{"formula": "4H-SiC", "case": "Y dopant on a Si site, 4H, Si(k) site, q = -1, defect concentration 1×10²⁰ cm⁻³, free-carrier scattering neglected", "xc": "r2SCAN + T-matrix and Boltzmann transport", "remark": "this method missed its lab check on dopants that give free carriers", "average phonon-defect scattering rate at 2 THz due to the mass difference only [ns⁻¹]": 0.40, "average phonon-defect scattering rate at 3 THz due to the mass difference only [ns⁻¹]": 2.6, "average phonon-defect scattering rate at 4 THz due to the mass difference only [ns⁻¹]": 13, "average phonon-defect scattering rate at 6 THz due to the mass difference only [ns⁻¹]": 270, "average phonon-defect scattering rate at 8 THz due to the mass difference only [ns⁻¹]": 99, "average phonon-defect scattering rate at 12 THz due to the mass difference only [ns⁻¹]": 58}
{"formula": "zinc-blende BP", "sg": "F-43m", "case": "Sn on B's site, charge +1, no free-carrier scattering, 1e20 defects/cm³", "xc": "HSE06 (partly with r2SCAN force constants) + T-matrix and Boltzmann transport", "remark": "the same calculation in r2SCAN missed its lab check on dopants that give free carriers; from a small supercell, whose images affect the defect strongly", "average phonon-defect scattering rate at 1.5 THz due to the mass difference only [ns⁻¹]": 0.50, "average phonon-defect scattering rate at 2 THz due to the mass difference only [ns⁻¹]": 1.9, "average phonon-defect scattering rate at 3 THz due to the mass difference only [ns⁻¹]": 19, "average phonon-defect scattering rate at 4 THz due to the mass difference only [ns⁻¹]": 250, "average phonon-defect scattering rate at 6 THz due to the mass difference only [ns⁻¹]": 130, "average phonon-defect scattering rate at 8 THz due to the mass difference only [ns⁻¹]": 77}
{"formula": "wurtzite AlN", "case": "B dopant on a N site, charge state -2, free-carrier scattering neglected, defect concentration 1 × 10²⁰ cm⁻³", "xc": "r2SCAN + T-matrix and Boltzmann transport", "remark": "this method missed its lab check on dopants that give free carriers; the change in the bonds probably reaches beyond the atoms calculated", "average phonon-defect scattering rate at 2 THz due to the mass difference only [ns⁻¹]": 0.0015, "average phonon-defect scattering rate at 3 THz due to the mass difference only [ns⁻¹]": 0.0076, "average phonon-defect scattering rate at 4 THz due to the mass difference only [ns⁻¹]": 0.024, "average phonon-defect scattering rate at 6 THz due to the mass difference only [ns⁻¹]": 0.13, "average phonon-defect scattering rate at 8 THz due to the mass difference only [ns⁻¹]": 0.63, "average phonon-defect scattering rate at 12 THz due to the mass difference only [ns⁻¹]": 0.42}
{"formula": "beta-Si3N4", "sg": "P63/m", "case": "Ge on Si's site, neutral, 1e20 defects/cm³", "xc": "r2SCAN + T-matrix and Boltzmann transport", "remark": "this method missed its lab check; this method makes the pure crystal's conductivity far too high", "average phonon-defect scattering rate at 2 THz due to the mass difference only [ns⁻¹]": 0.37, "average phonon-defect scattering rate at 3 THz due to the mass difference only [ns⁻¹]": 3.0, "average phonon-defect scattering rate at 4 THz due to the mass difference only [ns⁻¹]": 9.1, "average phonon-defect scattering rate at 6 THz due to the mass difference only [ns⁻¹]": 86, "average phonon-defect scattering rate at 8 THz due to the mass difference only [ns⁻¹]": 76, "average phonon-defect scattering rate at 12 THz due to the mass difference only [ns⁻¹]": 50}
{"formula": "rock-salt MgO", "case": "As dopant on an O site, charge 0, 1 unpaired e⁻, defect conc. 1E20/cm³", "xc": "PBEsol (partly with r2SCAN force constants) + T-matrix and Boltzmann transport", "remark": "the same calculation in r2SCAN missed its lab check; leaves out scattering by the defect's spin or reorientation; sensitive to a small gap between the defect's levels", "average phonon-defect scattering rate at 2 THz due to the mass difference only [ns⁻¹]": 0.70, "average phonon-defect scattering rate at 3 THz due to the mass difference only [ns⁻¹]": 5.0, "average phonon-defect scattering rate at 4 THz due to the mass difference only [ns⁻¹]": 30, "average phonon-defect scattering rate at 6 THz due to the mass difference only [ns⁻¹]": 160, "average phonon-defect scattering rate at 8 THz due to the mass difference only [ns⁻¹]": 27, "average phonon-defect scattering rate at 12 THz due to the mass difference only [ns⁻¹]": 20}
{"formula": "monoclinic Ga2O3", "case": "Ca dopant on a Ga site, octahedral Ga position, defect charge -1, N_defect = 1 x 10^20 cm^-3, carrier scattering of phonons omitted", "xc": "HSE06 (partly with r2SCAN force constants) + T-matrix and Boltzmann transport", "remark": "the same calculation in r2SCAN missed its lab check on dopants that give free carriers", "average phonon-defect scattering rate at 1.5 THz due to the mass difference only [ns⁻¹]": 0.072, "average phonon-defect scattering rate at 2 THz due to the mass difference only [ns⁻¹]": 0.26, "average phonon-defect scattering rate at 3 THz due to the mass difference only [ns⁻¹]": 1.2, "average phonon-defect scattering rate at 4 THz due to the mass difference only [ns⁻¹]": 8.1, "average phonon-defect scattering rate at 6 THz due to the mass difference only [ns⁻¹]": 24}
{"formula": "wurtzite ZnO", "sg": "P6_3mc", "case": "Er dopant on a Zn site, charge state +1, free-carrier scattering neglected, defect concentration 1 × 10²⁰ cm⁻³", "xc": "r2SCAN + T-matrix and Boltzmann transport", "remark": "this method missed its lab check on dopants that give free carriers", "average phonon-defect scattering rate at 1.5 THz due to the mass difference only [ns⁻¹]": 4.8, "average phonon-defect scattering rate at 2 THz due to the mass difference only [ns⁻¹]": 37, "average phonon-defect scattering rate at 3 THz due to the mass difference only [ns⁻¹]": 29, "average phonon-defect scattering rate at 4 THz due to the mass difference only [ns⁻¹]": 24}
{"formula": "BN", "sg": "F-43m", "case": "Sn dopant on a B site, charge state +1, free-carrier scattering neglected, defect concentration 1 × 10²⁰ cm⁻³", "xc": "r2SCAN + T-matrix and Boltzmann transport", "remark": "this method missed its lab check on dopants that give free carriers", "average phonon-defect scattering rate at 3 THz due to the mass difference only [ns⁻¹]": 2.6, "average phonon-defect scattering rate at 4 THz due to the mass difference only [ns⁻¹]": 13, "average phonon-defect scattering rate at 6 THz due to the mass difference only [ns⁻¹]": 580, "average phonon-defect scattering rate at 8 THz due to the mass difference only [ns⁻¹]": 270, "average phonon-defect scattering rate at 12 THz due to the mass difference only [ns⁻¹]": 67, "average phonon-defect scattering rate at 16 THz due to the mass difference only [ns⁻¹]": 57}
{"formula": "cubic BAs", "case": "Zr dopant on a B site, charge state +1, off-center Zr, free-carrier scattering neglected, defect concentration 1×10²⁰ cm⁻³", "xc": "HSE06 (partly with r2SCAN force constants) + T-matrix and Boltzmann transport", "remark": "the same calculation in r2SCAN missed its lab check on dopants that give free carriers; from a small supercell, whose images affect the defect strongly", "average phonon-defect scattering rate at 1.5 THz due to the mass difference only [ns⁻¹]": 0.29, "average phonon-defect scattering rate at 2 THz due to the mass difference only [ns⁻¹]": 1.1, "average phonon-defect scattering rate at 3 THz due to the mass difference only [ns⁻¹]": 12, "average phonon-defect scattering rate at 4 THz due to the mass difference only [ns⁻¹]": 81, "average phonon-defect scattering rate at 6 THz due to the mass difference only [ns⁻¹]": 31, "average phonon-defect scattering rate at 8 THz due to the mass difference only [ns⁻¹]": 27}
{"formula": "cubic GaSb", "case": "P dopant on a Sb site, charge state 0, 1×10²⁰ defects per cm³", "xc": "PBEsol (partly with r2SCAN force constants) + T-matrix and Boltzmann transport", "remark": "the same calculation in r2SCAN missed its lab check; the host's gap nearly or wholly closes in this functional", "average phonon-defect scattering rate at 0.5 THz due to the mass difference only [ns⁻¹]": 0.036, "average phonon-defect scattering rate at 1 THz due to the mass difference only [ns⁻¹]": 0.69, "average phonon-defect scattering rate at 1.5 THz due to the mass difference only [ns⁻¹]": 7.3, "average phonon-defect scattering rate at 2 THz due to the mass difference only [ns⁻¹]": 25, "average phonon-defect scattering rate at 3 THz due to the mass difference only [ns⁻¹]": 11}
{"formula": "wurtzite GaN", "sg": "P6_3mc", "case": "Hg dopant on a Ga site, charge state -1, free-carrier scattering neglected, defect concentration 1 × 10²⁰ cm⁻³", "xc": "r2SCAN + T-matrix and Boltzmann transport", "remark": "this method missed its lab check on dopants that give free carriers", "average phonon-defect scattering rate at 1 THz due to the mass difference only [ns⁻¹]": 0.19, "average phonon-defect scattering rate at 1.5 THz due to the mass difference only [ns⁻¹]": 1.2, "average phonon-defect scattering rate at 2 THz due to the mass difference only [ns⁻¹]": 5.6, "average phonon-defect scattering rate at 3 THz due to the mass difference only [ns⁻¹]": 120, "average phonon-defect scattering rate at 4 THz due to the mass difference only [ns⁻¹]": 73, "average phonon-defect scattering rate at 6 THz due to the mass difference only [ns⁻¹]": 33}
{"formula": "cubic diamond (C)", "case": "K on a lattice site, charge state +1, 2 unpaired electrons, free-carrier scattering neglected, defect concentration 1 × 10²⁰ cm⁻³", "xc": "PBEsol (partly with r2SCAN force constants) + T-matrix and Boltzmann transport", "remark": "the same calculation in r2SCAN missed its lab check on dopants that give free carriers; leaves out scattering by the defect's spin or reorientation; from a small supercell, whose images affect the defect strongly; rough, as it relaxed to another structure than r2SCAN's; that move may be an artifact of one k-point; rough, as its distortion may be an artifact of one k-point", "average phonon-defect scattering rate at 4 THz due to the mass difference only [ns⁻¹]": 0.26, "average phonon-defect scattering rate at 6 THz due to the mass difference only [ns⁻¹]": 1.7, "average phonon-defect scattering rate at 8 THz due to the mass difference only [ns⁻¹]": 8.1, "average phonon-defect scattering rate at 12 THz due to the mass difference only [ns⁻¹]": 150, "average phonon-defect scattering rate at 16 THz due to the mass difference only [ns⁻¹]": 110, "average phonon-defect scattering rate at 24 THz due to the mass difference only [ns⁻¹]": 70}
{"formula": "ZnInGaO4", "sg": "R3m", "case": "As dopant on a Ga site, ordered cell, neutral defect density 1e20 cm⁻³", "xc": "r2SCAN + T-matrix and Boltzmann transport", "remark": "this method missed its lab check; the real, disordered material conducts heat much less well; rough, as an atom is too loosely held to be harmonic", "average phonon-defect scattering rate at 0.5 THz due to the mass difference only [ns⁻¹]": 3.2e-05, "average phonon-defect scattering rate at 1 THz due to the mass difference only [ns⁻¹]": 0.00050, "average phonon-defect scattering rate at 1.5 THz due to the mass difference only [ns⁻¹]": 0.0027, "average phonon-defect scattering rate at 2 THz due to the mass difference only [ns⁻¹]": 0.0084, "average phonon-defect scattering rate at 3 THz due to the mass difference only [ns⁻¹]": 0.017, "average phonon-defect scattering rate at 4 THz due to the mass difference only [ns⁻¹]": 0.13}
{"formula": "α-Al2O3", "sg": "R-3c", "case": "H dopant on an O site, charge state +1, free-carrier scattering neglected, defect concentration 1 × 10²⁰ cm⁻³", "xc": "HSE06 (partly with r2SCAN force constants) + T-matrix and Boltzmann transport", "remark": "the same calculation in r2SCAN missed its lab check on dopants that give free carriers", "average phonon-defect scattering rate at 2 THz due to the mass difference only [ns⁻¹]": 0.021, "average phonon-defect scattering rate at 3 THz due to the mass difference only [ns⁻¹]": 0.098, "average phonon-defect scattering rate at 4 THz due to the mass difference only [ns⁻¹]": 0.29, "average phonon-defect scattering rate at 6 THz due to the mass difference only [ns⁻¹]": 1.2, "average phonon-defect scattering rate at 8 THz due to the mass difference only [ns⁻¹]": 2.4, "average phonon-defect scattering rate at 12 THz due to the mass difference only [ns⁻¹]": 12}
{"formula": "zinc-blende AlAs", "case": "Sb dopant on an Al site, charge state 0, 1×10²⁰ defects per cm³", "xc": "PBEsol (partly with r2SCAN force constants) + T-matrix and Boltzmann transport", "remark": "the same calculation in r2SCAN missed its lab check; from a small supercell, whose images affect the defect strongly", "average phonon-defect scattering rate at 0.5 THz due to the mass difference only [ns⁻¹]": 0.034, "average phonon-defect scattering rate at 1 THz due to the mass difference only [ns⁻¹]": 0.81, "average phonon-defect scattering rate at 1.5 THz due to the mass difference only [ns⁻¹]": 10, "average phonon-defect scattering rate at 2 THz due to the mass difference only [ns⁻¹]": 85, "average phonon-defect scattering rate at 3 THz due to the mass difference only [ns⁻¹]": 28, "average phonon-defect scattering rate at 4 THz due to the mass difference only [ns⁻¹]": 24}
{"formula": "rutile SnO2", "sg": "P4_2/mnm", "case": "Zr dopant on a Sn site, charge state 0, 1×10²⁰ defects per cm³", "xc": "r2SCAN + T-matrix and Boltzmann transport", "remark": "this method missed its lab check", "average phonon-defect scattering rate at 1.5 THz due to the mass difference only [ns⁻¹]": 0.044, "average phonon-defect scattering rate at 2 THz due to the mass difference only [ns⁻¹]": 0.16, "average phonon-defect scattering rate at 3 THz due to the mass difference only [ns⁻¹]": 1.3, "average phonon-defect scattering rate at 4 THz due to the mass difference only [ns⁻¹]": 7.7, "average phonon-defect scattering rate at 6 THz due to the mass difference only [ns⁻¹]": 11, "average phonon-defect scattering rate at 8 THz due to the mass difference only [ns⁻¹]": 6.8}
{"formula": "zinc-blende GaP", "sg": "F-43m", "case": "B on P's site, charge -2, no free-carrier scattering, 1e20 defects/cm³", "xc": "PBEsol (partly with r2SCAN force constants) + T-matrix and Boltzmann transport", "remark": "the same calculation in r2SCAN missed its lab check on dopants that give free carriers", "average phonon-defect scattering rate at 0.5 THz due to the mass difference only [ns⁻¹]": 0.00091, "average phonon-defect scattering rate at 1 THz due to the mass difference only [ns⁻¹]": 0.015, "average phonon-defect scattering rate at 1.5 THz due to the mass difference only [ns⁻¹]": 0.089, "average phonon-defect scattering rate at 2 THz due to the mass difference only [ns⁻¹]": 0.38, "average phonon-defect scattering rate at 3 THz due to the mass difference only [ns⁻¹]": 3.7}
{"formula": "zinc-blende GeSi", "sg": "F-43m", "case": "Nb dopant on a Ge site, ordered supercell, defect charge +1, Nb displaced from the lattice site after relaxation, defect density 1e20 cm^-3, excluding scattering by free carriers", "xc": "PBEsol (partly with r2SCAN force constants) + T-matrix and Boltzmann transport", "remark": "the same calculation in r2SCAN missed its lab check on dopants that give free carriers; from a small supercell, whose images affect the defect strongly; the real, disordered material conducts heat much less well", "average phonon-defect scattering rate at 0.5 THz due to the mass difference only [ns⁻¹]": 0.00095, "average phonon-defect scattering rate at 1 THz due to the mass difference only [ns⁻¹]": 0.018, "average phonon-defect scattering rate at 1.5 THz due to the mass difference only [ns⁻¹]": 0.12, "average phonon-defect scattering rate at 2 THz due to the mass difference only [ns⁻¹]": 0.86, "average phonon-defect scattering rate at 3 THz due to the mass difference only [ns⁻¹]": 7.1, "average phonon-defect scattering rate at 4 THz due to the mass difference only [ns⁻¹]": 5.3}
{"formula": "zinc-blende AlP", "sg": "F-43m", "case": "Ge dopant on an Al site, charge state +1, free-carrier scattering neglected, defect concentration 1 × 10²⁰ cm⁻³", "xc": "PBEsol (partly with r2SCAN force constants) + T-matrix and Boltzmann transport", "remark": "the same calculation in r2SCAN missed its lab check on dopants that give free carriers", "average phonon-defect scattering rate at 1 THz due to the mass difference only [ns⁻¹]": 0.14, "average phonon-defect scattering rate at 1.5 THz due to the mass difference only [ns⁻¹]": 0.95, "average phonon-defect scattering rate at 2 THz due to the mass difference only [ns⁻¹]": 5.1, "average phonon-defect scattering rate at 3 THz due to the mass difference only [ns⁻¹]": 88, "average phonon-defect scattering rate at 4 THz due to the mass difference only [ns⁻¹]": 44, "average phonon-defect scattering rate at 6 THz due to the mass difference only [ns⁻¹]": 28}
{"formula": "ZB GaAs", "case": "Ca dopant on a Ga site, charge state -1, free-carrier scattering neglected, defect concentration 1 × 10²⁰ cm⁻³", "xc": "PBEsol (partly with r2SCAN force constants) + T-matrix and Boltzmann transport", "remark": "the same calculation in r2SCAN missed its lab check on dopants that give free carriers; from a small supercell, whose images affect the defect strongly", "average phonon-defect scattering rate at 0.5 THz due to the mass difference only [ns⁻¹]": 0.0024, "average phonon-defect scattering rate at 1 THz due to the mass difference only [ns⁻¹]": 0.047, "average phonon-defect scattering rate at 1.5 THz due to the mass difference only [ns⁻¹]": 0.39, "average phonon-defect scattering rate at 2 THz due to the mass difference only [ns⁻¹]": 2.7, "average phonon-defect scattering rate at 3 THz due to the mass difference only [ns⁻¹]": 13, "average phonon-defect scattering rate at 4 THz due to the mass difference only [ns⁻¹]": 1.8}
{"formula": "zinc-blende InAs", "sg": "F-43m", "case": "Sn on As's site, charge -1, no free-carrier scattering, 1e20 defects/cm³", "xc": "HSE06 (partly with r2SCAN force constants) + T-matrix and Boltzmann transport", "remark": "the same calculation in r2SCAN missed its lab check on dopants that give free carriers", "average phonon-defect scattering rate at 0.5 THz due to the mass difference only [ns⁻¹]": 0.0084, "average phonon-defect scattering rate at 1 THz due to the mass difference only [ns⁻¹]": 0.23, "average phonon-defect scattering rate at 1.5 THz due to the mass difference only [ns⁻¹]": 3.7, "average phonon-defect scattering rate at 2 THz due to the mass difference only [ns⁻¹]": 2.3}
{"formula": "AlSb", "sg": "F-43m", "case": "Cu dopant on an Al site, charge state -2, free-carrier scattering neglected, defect concentration 1 × 10²⁰ cm⁻³", "xc": "PBEsol (partly with r2SCAN force constants) + T-matrix and Boltzmann transport", "remark": "the same calculation in r2SCAN missed its lab check on dopants that give free carriers", "average phonon-defect scattering rate at 0.5 THz due to the mass difference only [ns⁻¹]": 0.0079, "average phonon-defect scattering rate at 1 THz due to the mass difference only [ns⁻¹]": 0.20, "average phonon-defect scattering rate at 1.5 THz due to the mass difference only [ns⁻¹]": 3.9, "average phonon-defect scattering rate at 2 THz due to the mass difference only [ns⁻¹]": 6.7, "average phonon-defect scattering rate at 3 THz due to the mass difference only [ns⁻¹]": 1.7}
{"formula": "diamond-cubic Ge", "sg": "Fd-3m", "case": "O on Ge's site, charge -2, O relaxed off the site, like an interstitial beside a vacancy, no free-carrier scattering, 1e20 defects/cm³", "xc": "r2SCAN + T-matrix and Boltzmann transport", "remark": "this method missed its lab check on dopants that give free carriers; rough, as its electronic state depends on the k-points; rough, as an atom is too loosely held to be harmonic; sensitive to a small gap between the defect's levels", "average phonon-defect scattering rate at 0.5 THz due to the mass difference only [ns⁻¹]": 0.0065, "average phonon-defect scattering rate at 1 THz due to the mass difference only [ns⁻¹]": 0.11, "average phonon-defect scattering rate at 1.5 THz due to the mass difference only [ns⁻¹]": 0.61, "average phonon-defect scattering rate at 2 THz due to the mass difference only [ns⁻¹]": 3.6, "average phonon-defect scattering rate at 3 THz due to the mass difference only [ns⁻¹]": 23, "average phonon-defect scattering rate at 4 THz due to the mass difference only [ns⁻¹]": 32}
{"formula": "monoclinic HfO2", "sg": "P21/c", "case": "Si on Hf's site, charge -2, no free-carrier scattering, 1e20 defects/cm³", "xc": "HSE06 (partly with r2SCAN force constants) + T-matrix and Boltzmann transport", "remark": "the same calculation in r2SCAN missed its lab check on dopants that give free carriers; the host's anharmonic force constants fit less well than usual", "average phonon-defect scattering rate at 1.5 THz due to the mass difference only [ns⁻¹]": 0.70, "average phonon-defect scattering rate at 2 THz due to the mass difference only [ns⁻¹]": 2.1, "average phonon-defect scattering rate at 3 THz due to the mass difference only [ns⁻¹]": 12, "average phonon-defect scattering rate at 4 THz due to the mass difference only [ns⁻¹]": 37, "average phonon-defect scattering rate at 6 THz due to the mass difference only [ns⁻¹]": 51, "average phonon-defect scattering rate at 8 THz due to the mass difference only [ns⁻¹]": 20}
{"formula": "zinc-blende InP", "sg": "F-43m", "case": "B on P's site, charge -2, no free-carrier scattering, 1e20 defects/cm³", "xc": "r2SCAN + T-matrix and Boltzmann transport", "remark": "this method missed its lab check on dopants that give free carriers", "average phonon-defect scattering rate at 0.5 THz due to the mass difference only [ns⁻¹]": 0.0015, "average phonon-defect scattering rate at 1 THz due to the mass difference only [ns⁻¹]": 0.030, "average phonon-defect scattering rate at 1.5 THz due to the mass difference only [ns⁻¹]": 0.24, "average phonon-defect scattering rate at 2 THz due to the mass difference only [ns⁻¹]": 1.3, "average phonon-defect scattering rate at 3 THz due to the mass difference only [ns⁻¹]": 1.1}
{"formula": "diamond cubic Si", "sg": "Fd-3m", "case": "N on Si's site, charge -1, N relaxed off the site, no free-carrier scattering, 1e20 defects/cm³", "xc": "PBEsol (partly with r2SCAN force constants) + T-matrix and Boltzmann transport", "remark": "the same calculation in r2SCAN missed its lab check on dopants that give free carriers; from a small supercell, whose images affect the defect strongly; sensitive to a small gap between the defect's levels", "average phonon-defect scattering rate at 1 THz due to the mass difference only [ns⁻¹]": 0.0080, "average phonon-defect scattering rate at 1.5 THz due to the mass difference only [ns⁻¹]": 0.042, "average phonon-defect scattering rate at 2 THz due to the mass difference only [ns⁻¹]": 0.14, "average phonon-defect scattering rate at 3 THz due to the mass difference only [ns⁻¹]": 1.4, "average phonon-defect scattering rate at 4 THz due to the mass difference only [ns⁻¹]": 7.8, "average phonon-defect scattering rate at 6 THz due to the mass difference only [ns⁻¹]": 22}